DFT results

underdense amorphous InGaZnO4 of density 5.53 g/cm³, H atom (neighbours Zn at 1.75 Å (which has 3 O), Zn at 1.82 Å (3 O); nearest O at 2.48 and 2.60 Å) at interstitial H (charge 0; as H on metal; nearest metals Zn at 1.7 Å, Zn at 1.8 Å, Ga at 3.1 Å, Zn at 3.4 Å and Ga at 3.6 Å) by HSE06 on r2SCAN geometries (remark: a learned potential made the glass; the structure isn't a minimum in HSE06; this form is never the stable one in HSE06) → integrated s spin density within the atom's PAW sphere 0.178 electrons